HSE12 predicts that a (100)-oriented surface of Cd₄PbTe₅ (space group Imm2, No. 44) (6.9 Å slab) has an ionisation energy of 5.46 eV.
HISS predicts that a (11-20)-oriented surface of LaNa₃Cl₆ (space group R-3, No. 148) (10.5 Å slab) has an ionisation energy of 8.43 eV.
HSE gives a (110)-oriented surface of CoCs₃H₆ (space group Fm-3m, No. 225) (12.4 Å slab) an ionisation energy of 3.91 eV.
HSE predicts that the (100) surface of Zn2SiO4 (space group I-42m) (4.7 Å film) has an ionisation energy of 8.78 eV.
DFT-LDA predicts that a sheet of Sn2ZnO3 (space group Pmmn) (2 layers) has an ionisation energy of 4.70 eV.
HSE predicts that a (11-20)-oriented surface of Cd₂RaAs₂ (space group P-3m1, No. 164) (4.5 Å slab) has an ionisation energy of 4.13 eV.
r²SCAN gives the (110) surface of LaAuSn (space group F-43m) (9.7 Å film) an ionisation energy of 3.40 eV.
DFT-LDA gives a (100)-oriented surface of Hg₂SnCs₂Te₄ (space group C2/m, No. 12) (8.1 Å slab) an ionisation energy of 4.64 eV.
r²SCAN gives a (100)-oriented surface of HgCd₅Te₆ (space group C2, No. 5) (20.7 Å slab) an ionisation energy of 5.37 eV.
HSE predicts that the (110) surface of LiBa2RuO6 (space group Fm-3m) (11.3 Å film) has an ionisation energy of 6.09 eV.
WC gives a Po-for-Te substitution in a sheet of TeSe₂ (substituted fraction x = 1/12) (remark: doubtful: the cells may differ in a second way, such as a distortion that only some of them made, so their differences needn't come from the stated change) an ionisation energy of 5.47 eV.
r²SCAN gives a (0001)-oriented surface of Rb₂HfCl₆ (rubidium hafnium chloride) (space group R-3, No. 148) (11.6 Å slab) an ionisation energy of 7.27 eV.
HISS+SOC predicts that a (010)-oriented surface of CsSnF₃ (cesium tin fluoride) (space group Pnma, No. 62) (6.8 Å slab) has an ionisation energy of 5.40 eV.
HSE06+D3(BJ) gives a sheet of Hf3Ti2S4Se6 (space group Cm) (1 layer) an ionisation energy of 6.03 eV.
HSE gives a (11-20)-oriented surface of AgBa₂LiP₂ (space group P-6m2, No. 187) (11.1 Å slab) an ionisation energy of 3.51 eV.
sX-LDA predicts that a 2D sheet of WSTe (space group Pm, No. 6) (1 monolayer) has an ionisation energy of 5.39 eV.
GGA-PBEsol predicts that a (100)-oriented surface of VZnAgO₄ (space group I-4, No. 82) (5.1 Å slab) has an ionisation energy of 6.78 eV.
HSE06+D3(BJ) predicts that a 2D sheet of GeP (germanium phosphide) (space group R3m, No. 160) (4L) (remark: doubtful) has an ionisation energy of 5.12 eV.
rMS-RPBEl predicts that a (110)-oriented surface of AlIn₂As₃ (space group C222₁, No. 20) (16.9 Å slab) has an ionisation energy of 4.62 eV.
DFT-LDA gives a (110)-oriented surface of In₃P₂Sb (space group Cmc2₁, No. 36) (12.7 Å slab) an ionisation energy of 5.17 eV.
vdW-DF3-opt2 predicts that a (11-20)-oriented surface of BaTiF₆ (barium hexafluorotitanate) (space group R-3m, No. 166) (3.7 Å slab) has an ionisation energy of 9.10 eV.
r²SCAN gives a (010)-oriented surface of ZrCu₂Rb₂S₄ (space group C2/m, No. 12) (3.8 Å slab) an ionisation energy of 3.94 eV.
HSE gives the (110) surface of CdO (space group Pm-3n) (8.8 Å film) an ionisation energy of 6.30 eV.
HSE gives a (001)-oriented surface of LuNbO₄ (lutetium niobate) (space group C2/m, No. 12) (6.7 Å slab) an ionisation energy of 8.26 eV.
HISS predicts that a (010)-oriented surface of ordered In₀.₅Al₀.₅Se (space group Cc, No. 9) (8.7 Å slab) has an ionisation energy of 5.95 eV.
DFT-LDA predicts that a 2D sheet of ScSb₅Se₃Te₆ (space group Cm, No. 8) (2L) (remark: doubtful) has an ionisation energy of 5.34 eV.
r²SCAN predicts that the (001) surface of RhAsS (space group P213) (11.5 Å film) has an ionisation energy of 5.17 eV.
r²SCAN predicts that a (010)-oriented surface of In₂F₃ (space group C2/m, No. 12) (8.6 Å slab) has an ionisation energy of 5.19 eV.
DFT-LDA predicts that a (100)-oriented surface of InSc₂Y₃N₆ (space group C2/m, No. 12) (10.0 Å slab) has an ionisation energy of 3.53 eV.
r²SCAN predicts that the (010) surface of KAsF6 (space group C2/m) (15.4 Å film) has an ionisation energy of 10.03 eV.
HISS gives a (010)-oriented surface of PbCs₂SbH (space group P2₁/m, No. 11) (13.9 Å slab) an ionisation energy of 2.83 eV.
HSEsol predicts that a (11-20)-oriented surface of ordered YAs₀.₅Sb₀.₅ (space group P6₃/mmc, No. 194) (4.2 Å slab) (remark: doubtful: this k-mesh is coarse for a metal) has an ionisation energy of 5.40 eV.